Calculated properties

compound, symmetry, theory, total-energy difference E − E(ordered Cmcm) [meV/atom]
tetragonal Zr2HfN3, I4/mmm, PET-OMat-S (machine-learned potential), -2.444